First-principles data

Compound & Space group & Case & Method & Remark & Energy of substitution [eV] \\
\hline
IrPtNi$_{2}$Al$_{4}$ & Cm & substitutional Cu impurity at the Ni site (next to 8 Al, 4 Ir, 1 Ni and 1 Pt), 1 in 8 & vdW-DF-C09 & doubtful: it includes the strain energy of another functional's geometry & 0.7 \\